Computed values

The (111) surface plane of purple plague (AuAl₂) (film thickness 10.4 Å) was studied in r2SCAN meta-GGA, where its density of states within about 0.2 eV of the Fermi level equals 0.482 states/eV per atom.
HfVS4 (P2/m) was studied in PBE+D3(BJ), where its density of states within about 0.2 eV of the Fermi level equals 0.461 states/eV per atom, its spin polarisation near the Fermi level equals 87.08 % and its largest spin moment on one atom equals 1.020 μB.
B2 CoFe (Pm-3m) was studied in LDA (VWN), where its density of states within about 0.2 eV of the Fermi level equals 0.811 states/eV per atom, its mean Fermi velocity equals 3.509 10⁵ m/s, its spin polarisation near the Fermi level equals -59.89 % and its largest spin moment on one atom equals 2.731 μB. Experimentally, CoFe (Pm-3m) has an ordered moment of 2.9 μB (for Fe).
The (001) surface plane of lautite (CuAsS) (film thickness 5.4 Å) was studied in DFT (PBEsol), where its density of states within about 0.2 eV of the Fermi level equals 0.303 states/eV per atom.
SnGe₄C (#156) was studied in PBE+rVV10L, where its density of states within about 0.2 eV of the Fermi level equals 0.180 states/eV per atom.
Within DFT (PBE), the (001) surface plane of cobalt (Co) (#227) (film thickness 6.0 Å) (remark: doubtful) is found to have a density of states within about 0.2 eV of the Fermi level of 1.332 states/eV per atom.
the KLaAl₈ (010) surface (#12) (film thickness 6.6 Å) was studied in DFT (PBE) (remark: doubtful), where its density of states within about 0.2 eV of the Fermi level equals 0.486 states/eV per atom.
Within WC, the MnZn (110) surface (#221) (film thickness 8.3 Å) is found to have a density of states within about 0.2 eV of the Fermi level of 0.935 states/eV per atom, a spin polarisation near the Fermi level of -59.79 % and a largest spin moment on one atom of 3.210 μB.
The (10-11) surface of LaAu2 (P6/mmm) (8.1 Å film) was studied in r2SCAN meta-GGA, where its density of states within about 0.2 eV of the Fermi level equals 0.732 states/eV per atom.
Within DFT (PBEsol), the (10-10) surface of LaY (P63/mmc) (12.7 Å film) is found to have a density of states within about 0.2 eV of the Fermi level of 1.651 states/eV per atom.
Within PBE+D3(BJ), a free-standing 2D crystal of WVS₄ (#12) (N = 4 layers) is found to have a density of states within about 0.2 eV of the Fermi level of 0.490 states/eV per atom.
the ZrWTi₂C₄ (11-20) surface (#166) (film thickness 7.8 Å) was studied in r2SCAN+rVV10, where its density of states within about 0.2 eV of the Fermi level equals 0.302 states/eV per atom.
Within DFT (PBEsol), the ordered Si₂.₅Ge₁.₅C (100) surface (#44) (film thickness 7.0 Å) is found to have a density of states within about 0.2 eV of the Fermi level of 0.165 states/eV per atom.
Within DFT (PBEsol), the Zr₂NC (11-20) surface (#166) (film thickness 6.5 Å) is found to have a density of states within about 0.2 eV of the Fermi level of 0.503 states/eV per atom.
The (100) surface of CoCu (C2/m) (12.1 Å film) was studied in r2SCAN meta-GGA, where its density of states within about 0.2 eV of the Fermi level equals 0.604 states/eV per atom, its spin polarisation near the Fermi level equals -48.75 % and its largest spin moment on one atom equals 1.891 μB.
the ordered W₀.₈Mo₀.₂ (110) surface (#12) (film thickness 12.7 Å) was studied in optB88-vdW, where its density of states within about 0.2 eV of the Fermi level equals 0.725 states/eV per atom.